First-principles data

Ba2SrSn2O7 (I4/mmm), at 15 GPa; r²SCAN; lattice constant a 3.994 Å; lattice constant c 20.77 Å; density 7.132 g/cm³; mean distance to the nearest neighbour 2.151 Å; shortest distance from O to its first shell of neighbours 1.991 Å; longest distance from O to its first shell of neighbours 2.040 Å
WMnFeGa (F-43m); r²SCAN; lattice constant a 5.825 Å; density 12.24 g/cm³; mean distance to the nearest neighbour 2.522 Å